Simulation summary

HSE06, corrected for spin-orbit coupling run on OsO4 in #15 finished: computed least direct gap = 5.18 eV
HSE06 run on layered perovskite Sr2RuO4 finished: computed least direct gap = 1.56 eV
r2SCANh run on β-BeI2 finished: computed least direct gap = 5.23 eV
r2SCANh run on TlSe-type TlInTe2 finished: computed least direct gap = 1.46 eV
r2SCANh run on BaSm2ZnO5 in #62 (remark: 4f levels left out) finished: computed least direct gap = 4.37 eV
LC-ωPBE run on tetragonal scheelite BiVO4 in I41/a, on the r2SCAN structure finished: computed least direct gap = 8.28 eV
r2SCAN0 run on rutile PbO2 finished: computed least direct gap = 1.43 eV
optB86b-vdW run on Pb2VO2(SeO3)2Cl in #4 finished: computed least direct gap = 1.46 eV
G0W0 from r2SCAN, plus r2SCAN's shift by spin-orbit coupling run on rhombohedral AgTaO3 in #161, r2SCAN-optimized structure finished: computed least direct gap = 3.64 eV
PBE+D3 run on SrC2-I finished: computed least direct gap = 2.41 eV
revPBE run on LiClO4 in #62 finished: computed least direct gap = 5.70 eV
G0W0 from r2SCAN+U run on orthoferrite YFeO3, r2SCAN+U relaxed structure finished: computed least direct gap = 3.88 eV; vs measured: band gap 2.6 eV (n-type electrode)
HSE06 run on orthorhombic LiInS2 finished: computed least direct gap = 3.34 eV; vs measured: band gap 3.59 eV (298 K)
AM05 run on calomel (HgCl) finished: computed least direct gap = 3.46 eV
r2SCAN0 run on Ca4Al6WO16 in #217 finished: computed least direct gap = 6.55 eV
r2SCAN+D3 run on Rb4Ge(P2Se6)2 in Pca21 finished: computed least direct gap = 1.72 eV
B3LYP run on Ba2In2Se5 in #61, using the r2SCAN-rVV10 relaxed structure finished: computed least direct gap = 2.70 eV
G0W0 from HSE06 run on IrS2 in Pnma, on the r2SCAN structure finished: computed least direct gap = 1.24 eV; vs measured: optical gap 0.9 eV (298 K)
r2SCAN0 run on rutile SnO2 in P42/mnm, on the r2SCAN structure finished: computed least direct gap = 4.03 eV; vs measured: band gap 3.6 eV (tetragonal)
HSEsol run on rock-salt LiCl in Fm-3m finished: computed least direct gap = 7.83 eV; vs measured: band gap 9.4 eV (rock salt, mostly low-temperature values)
B3LYP run on CuFeSe2 in P-42m finished: computed least direct gap = 1.89 eV
r²SCAN run on Os2Si3 in Pbcn finished: computed least direct gap = 0.97 eV; vs measured: band gap 2.3 eV (Ru2Si3 type, orthorhombic, 300 K, direct)
r2SCANh run on BiMg2VO6 in Pnma finished: computed least direct gap = 4.54 eV
B3LYP run on Bi2Fe4O9 in Pbam finished: computed least direct gap = 3.51 eV; vs measured: Bi2Fe4O9 (Pbam): smallest direct gap 2.8 eV (film, optical)